Simulation summary

HSE12s predicts that Ba2MgN6Ge6O6 (R-3) has a theoretical energy band gap of 4.13 eV.

HSE06 gives Rb2PoBr6 (Fm-3m) a theoretical energy band gap of 3.37 eV.

HSEsol predicts that triclinic Mo$_{2}$RuTe$_{4}$ (P$\bar{1}$) has a theoretical energy band gap of 0.50 eV.

HSE06 predicts that rhombohedral AuIn$_{2}$Sn$_{2}$Sb (R$\bar{3}$m) has a theoretical energy band gap of 0.00 eV.

HSE06 predicts that Ta2Mo3 (R-3m) has a theoretical energy band gap of 0.00 eV.

HSE06 predicts that the (100) tetragonal La$_{2}$Ni$_{4}$P$_{3}$ surface (I$\bar{4}$m2) (7.9 Å film) has a theoretical energy band gap of 0.00 eV.

DD-PBE0 gives triclinic SrCaWO$_{5}$ (P1) a theoretical energy band gap of 6.11 eV.

vdW-DF3-opt2 gives the (110) tetragonal Mo$_{3}$Cr surface (P4/mmm) (4.3 Å film) a theoretical energy band gap of 0.00 eV.